DFT results

When neutral Te on the vanadium site (Te_V) (next to 3 Se and 3 Te) in trigonal Hf₃V₂Se₉Te (#156) (supercell of 45 atoms) is calculated with r²SCAN+D3(BJ), the mean density of states in a window of roughly ±0.4 eV centred on EF is 0.324 states/eV per atom, the spin polarisation near the Fermi level is 62.15 %, the total spin magnetic moment of the cell is 5.649 μ_B and the maximum local spin moment is 1.708 μ_B.
When a (100) thin film of PdAg₃ intermetallic (thickness ≈ 12 Å, indexed as {0001} in the underlying hexagonal cell) is calculated with HSE06, the calculated bandgap is 0.0 eV.
When ZrPt2Si2 (P4/nmm) is calculated with GGA-PBEsol, the min. optical phonon freq. at Γ (imag. as negative) is 63.76 cm⁻¹.
When monoclinic SrPdIn₃Ga intermetallic (#8) is calculated with PET-OMat-S (machine-learned potential), the volume is 24 Å³ per atom.
We ran AM05 on Te substituting for Bi (site 1 of 2) in CaBiO3 (R3) (1 in 6) and found that its calculated width of the largest electronic gap close to EF is 1.463 eV and its calculated HOMO-LUMO energy gap ΔEHL is 0.000 eV.
We ran GGA-PBEsol on a (010)-oriented orthorhombic CdHg₂SeTe₂ surface (#36) (film thickness 7.8 Å) and found that its CBM depth below vacuum is 4.3 eV.
We ran HSE06 on the (11-20) surface of HfZrO (P3m1) (4.8 Å film) and found that its mean density of states in a window of roughly ±0.2 eV centred on EF is 0.489 states/eV per atom.
We ran r²SCAN on trigonal strontium ruthenium aluminum oxide (SrRuAlO₆) (#149) and found that its unit-cell parameter a is 5.021 Å and its c-axis length is 5.351 Å.
We ran GGA-PBEsol on Ge10SnSi3C2 (Cm) and found that its mean density of states in a window of roughly ±0.4 eV centred on EF is 0.158 states/eV per atom and its alloy formation enthalpy from the Cmm2 parent compounds Ge₅Si₂C and Ge₅Sn₂C is 14.03 meV per atom.
When the (110) surface of W3Cr2 (P4/mmm) (4.3 Å film) is calculated with GGA-PBEsol, the mean density of states in a window of roughly ±0.2 eV centred on EF is 1.081 states/eV per atom.
We ran PET-OMAD-S (machine-learned potential) on a neutral Cu-on-Mg antisite (site 1 of 2) in Mg4Pt5Cu (P4/mmm) (40-atom cell, from the pure elements) and found that its ΔEf is 1.3 eV.
We ran r²SCAN on Sc at the Y position (ScY) in cubic Y₄PdGa₁₂ intermetallic (#229) (25% Sc doping) and found that its mean density of states in a window of roughly ±0.4 eV centred on EF is 0.255 states/eV per atom.
When a neutral Pt-site vacancy (VPt) (site 4 of 4) in tetragonal Pt₉AuCu₂ intermetallic (#123) (supercell of 48 atoms) is calculated with GGA-PBEsol, the mean density of states in a window of roughly ±0.4 eV centred on EF is 0.930 states/eV per atom.
We ran PBEsol+DMFT on tetragonal WRu₄ intermetallic (#87) and found that its long-time d-shell moment in the paramagnet (maximum over sites) is 0.103 μ_B, its largest instantaneous d-shell magnetic moment is 1.568 μ_B and its QP mass enhancement is 1.173.
When SrSnO2 (Pmmn) is calculated with r²SCAN, the formation enthalpy is -2.2 eV atom⁻¹.
When Se at the Te position (SeTe) in cubic magnesium platinum telluride (MgPtTe) (#216) (1 of 8 replaced) is calculated with r²SCAN, the mean density of states in a window of roughly ±0.4 eV centred on EF is 0.158 states/eV per atom.
When monoclinic scandium zirconium phosphide (Sc₅ZrP₆) (#12) is calculated with r²SCAN, the mean density of states in a window of roughly ±0.4 eV centred on EF is 0.180 states/eV per atom.
We ran LDA on a 2D slab of rhombohedral VSe₂H (#160) (layer count 3) and found that its calculated minimum vertical band gap is 1.643 eV.
When a (100)-oriented orthorhombic GeO₂ surface (#62) (film thickness 9.7 Å) is calculated with GGA-PBEsol, the E_vac − E_VBM is 7.0 eV.
When a neutral Au vacancy in AgAuSn (F-43m) (24-atom cell, from the pure elements) is calculated with GGA-PBEsol, the ΔEf is 0.9 eV.
We ran HSE12s on monoclinic BiIn₃Sb₂Te₉ (#8) and found that its calculated bandgap is 0.4 eV.
When the (001) facet of monoclinic MnAu₂Ag₆ intermetallic (#12) (film thickness 12.1 Å) is calculated with LDA, the calculated bandgap is 0.0 eV.
When a neutral O-site vacancy (VO) in trigonal CsMnO₆At (#149) (supercell of 27 atoms) is calculated with r²SCAN, the total spin magnetic moment of the cell is 6.998 μ_B and the maximum local spin moment is 2.728 μ_B.
We ran r²SCAN on tetragonal TiAgCuAl intermetallic (#99) and found that its formation enthalpy is -0.2 eV atom⁻¹.
When Nb8As3P5 (Cmm2) is calculated with HSE06, the mean density of states in a window of roughly ±0.4 eV centred on EF is 0.159 states/eV per atom.
We ran optB88-vdW on the (10-10) surface of Y6MnSn2 (P-62m) (20.9 Å film) and found that its magnetic moment is 0.0 Bohr magnetons per atom.
We ran r²SCAN+rVV10 on Zn at the Ni position (ZnNi) in CdI2-type NiO₂ (5.56% Zn doping) and found that its calculated width of the largest electronic gap close to EF is 0.621 eV and its calculated HOMO-LUMO energy gap ΔEHL is 0.526 eV.
When orthorhombic Ce₃Pt₄Ge₂Si₂ (#71) is calculated with GGA-PBEsol, the magnetic moment is 0.1 Bohr magnetons per atom.
We ran GGA-PBEsol on a (001)-oriented orthorhombic La₃PAs₂ surface (#71) (film thickness 12.9 Å) and found that its vacuum work function is 3.4 eV.
We ran GGA-PBEsol on a neutral Ni vacancy in FrNiBr3 (P63/mmc) (30-atom cell, from the pure elements) and found that its ΔEf is 1.3 eV.
When the (101̄0) facet of hexagonal Ta₂Ni₃Zn intermetallic (#194) (film thickness 4.2 Å) is calculated with r²SCAN, the E_surf is 2.7 J/m².
We ran r²SCAN+D4 on Hg at the Cd position (HgCd) in trigonal Na₂CdSTe (#156) (1 of 9 replaced) and found that its calculated width of the largest electronic gap close to EF is 1.754 eV and its calculated HOMO-LUMO energy gap ΔEHL is 1.754 eV.